First-principles data

We ran DFT (LDA) on wurtzite-type ZnO (film orientation (0001), biaxial strain ε = -2%) (remark: not checked against measurements) and found that its electromechanical coupling coefficient k_t² is 4.8 %.
We ran B3LYP-D4/C-PCM on the first transition state in the aqueous cleavage of the Si-Si bond of SiH3-SiH3 (a cluster model of silicon) by water (helped by ethylenediamine) (3 further explicit waters, etchant at 1 mol/L, associative path; at this point: Si-O forms and H transfer) and found that its interatomic distance r(Si-Si) for the bond to the departing group is 2.344 Å, its magnitude of the imaginary wavenumber is 122 cm-1, its forming Si–O bond distance is 2.259 Å and its forming bond–leaving group bond angle is 81 deg.
We ran transition-state theory on rev-vdW-DF2//r2SCAN+rVV10 on the reaction HfCl4 → HfCl3* + Cl* on a-InGaZnO₄ slab with 6.9 surface OH per nm² (10 Pa gas pressure, 1.16 nm² cell) (remark: this method missed its lab check on sticking probabilities; a lower path may exist; an unconfirmed saddle; one patch of a glass that a learned potential made; other bonds change too; the slab has a lower form; with estimated vibrations) and found that its log10 of the backward rate constant (s⁻¹) at 250 °C is 0.7.
When the surface reaction SiH₂(ads) → SiH(ads) + H(ads) on Co/Si-terminated CoSi(100) with 12.8 Si adatoms per nm² (1.17 nm² surface supercell) is calculated with RPBE//rev-vdW-DF2 (remark: the surface itself rearranges; the layer rearranges into a higher form than its reference, and a lower one may exist), the reverse activation barrier from the separately adsorbed products is 0.55 eV.
When an O atom (bonded to 2 In and 2 Zn; 2.78 Å from the defect) at an O vacancy (charge 0; the missing O was bonded to 1 In and 3 Zn; nearest metals Zn at 1.5 Å, Zn at 1.6 Å, In at 2.0 Å, Zn at 3.1 Å and Ga at 3.6 Å) in amorphous 2:1:2 indium-gallium-zinc oxide is calculated with LAK on r2SCAN geometries (remark: such values missed their lab check; a learned potential made the glass), the ¹⁷O quadrupolar coupling constant C_Q is -2.79 MHz.
When an O atom (bonded to 1 Ga and 2 Zn; 2.87 Å from the defect) at interstitial H (charge +1; as a hydroxyl; nearest metals Ga at 2.4 Å, Zn at 2.5 Å, Zn at 2.6 Å, Ga at 2.8 Å and Zn at 3.1 Å) in amorphous Ga-Zn-O with Ga:Zn = 1:2 is calculated with LAK on r2SCAN geometries (remark: such values missed their lab check; a learned potential made the glass; the sign means little, as η is near 1), the ¹⁷O quadrupolar coupling constant C_Q is -2.75 MHz.
When gaseous W(NH2)2 (name: diamidotungsten) is calculated with B2GP-PLYP-D3(BJ)//ωB97X-D3(BJ) (remark: not checked against measurements; a ground state's spin is unsure), the vertical ionization potential is 7.39 eV, the ionization energy (adiabatic) is 6.41 eV and the electron affinity (adiabatic) is 0.73 eV.
When Hf on Al's site in theta-Al2O3 in C2/m (in its lowest form at each charge) is calculated with hybrid DFT (HSE06) (remark: the supercell may bias an open shell's anisotropy; not checked against measurements), the lowest eigenvalue of the elastic dipole tensor in charge state 0 (positive for lattice expansion) is 10.4 eV, the middle principal value of the elastic dipole tensor Pij at q = 0 (positive = expands the crystal) is 15.5 eV and the elastic dipole tensor, max. principal value (q = 0, > 0 for expansion) is 19.2 eV.
When gaseous Ge(NMe2)2 (name: bis(dimethylamido)germanium) is calculated with binary-encounter-Bethe (BEB) theory on Hartree-Fock orbitals with an ωB97M-V threshold (remark: not checked against measurements), the total electron-impact ionization cross section Q_ion(8 eV) is 0.0669 Å², the total electron-impact ionization cross section Q_ion(10 eV) is 0.619 Å², the total electron-impact ionization cross section Q_ion(12 eV) is 1.63 Å², the total electron-impact ionization cross section Q_ion(15 eV) is 3.31 Å², the total electron-impact ionization cross section Q_ion(20 eV) is 7.29 Å² and the total electron-impact ionization cross section Q_ion(30 eV) is 13.3 Å².
When Li₂RhGa in F4̄3m ((111)-oriented single crystal, current direction [101̄], completely diffuse boundary scattering at the surfaces) is calculated with r2SCAN + a Boltzmann size-effect model (remark: not checked against measurements; its bulk resistivity comes from a calculation that missed its lab check), the electrical resistivity at T = 295 K for a square cross-section interconnect line with 5 nm width is 25.5 μΩ cm, the electrical resistivity at T = 295 K for a square cross-section interconnect line with 10 nm width is 16.9 μΩ cm and the electrical resistivity at T = 295 K for a square cross-section interconnect line with 20 nm width is 12.4 μΩ cm.
We ran HSE06 on r2SCAN geometries on C_B at the (111) CTB in BN in F4̄3m (rotational twin, charge state +1) (remark: not checked against measurements) and found that its dopant segregation energy at the site closest to the fault plane, taken from the side of the polar fault with the lower dopant energy, negative values meaning segregation is favored is 0.079 eV and its minimum segregation energy over sites near the planar fault, for the side of the polar fault on which the defect has the lower energy, negative if bound to the fault is -0.022 eV.
We ran r2SCAN+rVV10 on B-doped wurtzite AlN with B on 4.17% of cation sites (fully relaxed, one Al₄₆B₂N₄₈ SQS, uniform switching through the layered hexagonal (P6_3/mmc) structure) and found that its Ps = ΔP/2 along the c axis is 137.1 μC/cm2, its average anion displacement relative to the cations is 1.171 Å and its effective charge of an anion over its travel is -2.97 e.